First-principles data

- free-standing (001) slab of tetragonal (P42/nmc) HfO2 with 4 cation layers, indices w.r.t. 3.6×3.6×5.2 Å cell, O swapped for 2 F on both sides, 2× per side per 25 Å²: one-shot HSE06 on r2SCAN+rVV10 orbitals and geometries (remark: not checked against measurements; the film left that phase as it relaxed, and what it became depends on the search; the k-mesh can miss a band edge) ionization energy averaged over both surfaces 9.36 eV, electron affinity referenced to the mean vacuum level of the two surfaces 2.79 eV, calculated bandgap energy (counting any surface states) 6.6 eV
- a free-standing (110) film of 6 cation layers cut from tetragonal (P42/nmc) ZrO2, indexed on a 3.6 × 3.6 × 5.2 Å cell, with 2 × (O replaced by 2 F) on each face per 26 Å² cell: r2SCAN+rVV10 (remark: not checked against measurements; it may have no barrier to the lower form; only metastable; the k-mesh can miss a band edge) IE (higher-E_vac face) 8.07 eV, lower of the two faces' vacuum levels minus the valence band edge energy 7.95 eV, electron affinity Eea of the termination with the higher vacuum energy 3.45 eV, electron affinity (EA) on the lower-vacuum-level side 3.33 eV, calculated bandgap energy (counting any surface states) 4.6 eV
- slab model of the orthorhombic Pca21 Hf0.5Zr0.5O2 (010) surface (free-standing, 6 cation layers), polarization along the c axis, alternating Hf/Zr layers, coverage of 1 H2O per 27 Å² on each surface: HSE06 on r2SCAN+rVV10 geometries (remark: this method missed its lab check; sensitive to the arrangement of H; the k-mesh can miss a band edge) mean bulk-based ionization potential (IP) of the top and bottom surfaces 7.66 eV